DFT results

delta-WN (P-6m2), +1.8% shear strain between [1-100] and [11-20] by r2SCAN meta-GGA => mean distance to the nearest neighbour 2.185 Å, shortest distance from W to its first shell of neighbours 2.185 Å, longest distance from W to its first shell of neighbours 2.198 Å
hexagonal FeTe (P6_3/mmc), at the lattice parameters of PdTe by DFT (PBEsol) => mean distance to the nearest neighbour 2.781 Å, mean distance from the Fe site to its 8 nearest neighbours 2.787 Å